crystal, symmetry, case, functional, calculated band gap [eV]
trigonal Ge2As2Te5, "P3m1, trigonal", P3m1 order with 14% unlike pairs, rev-vdW-DF2, 0.00